{"formula": "α-Al2O3", "sg": "R-3c", "case": "Ga on Al's site next to interstitial O, charge -1, spin 1/2, about C1 symmetry, nucleus: O with 3 Al at 1.85 to 2.05 Å and 1 O at 1.86 Å, part of the defect, 1.86 Å from the atom with the most spin", "xc": "r²SCAN on HSE06 geometries", "remark": "this charge is never the stable one; in a test radical the isotropic part was over 25% off the all-electron value", "¹⁷O Fermi contact term [MHz]": -91.5, "anisotropic ¹⁷O hyperfine coupling constant b (A∥ = a + 2b) [MHz]": -78.1}
{"formula": "hafnium oxide", "sg": "Pca21", "case": "Mg–vacancy complex (Mg_Hf–V_O), charge -1, spin 1/2, on the O site with 3 Hf at a mean 2.10 Å, about C1 symmetry, nucleus: O with 4 Hf at 2.10 to 2.32 Å, 2.2 Å from the atom with the most spin", "xc": "PBEsol on HSE06 geometries", "remark": "the electron may be partly the host's own", "¹⁷O Fermi contact term [MHz]": -15.1, "anisotropic ¹⁷O hyperfine coupling constant b (A∥ = a + 2b) [MHz]": -4.30, "¹⁷O quadrupole coupling constant [MHz]": -1.03, "net spin within the atom's Voronoi cell [electrons]": 0.071}
{"formula": "monoclinic zirconia", "sg": "P21/c", "case": "Ge–Sr complex (Ge_Zr–Sr_Zr), charge -1, spin 1/2, about C1 symmetry, nucleus: O with 1 Ge at 1.85 Å, 1 O at 2.12 Å, 1 Zr at 2.17 Å and 1 Sr at 2.54 Å, 2.12 Å from the atom with the most spin", "xc": "DD-PBE0 on HSE06 geometries", "remark": "this charge is never the stable one", "¹⁷O Fermi contact term [MHz]": -61.8, "anisotropic ¹⁷O hyperfine coupling constant b (A∥ = a + 2b) [MHz]": -76.9, "¹⁷O quadrupole coupling constant [MHz]": 7.86, "net spin within the atom's Voronoi cell [electrons]": 0.475}